Computed values

1. RhPtBi2 (#164): r2SCAN meta-GGA C_abs/V of a small sphere in water (400–700 nm) 17 μm²/μm³, C_abs/V of a small sphere in water (700–1350 nm) 3.4 μm²/μm³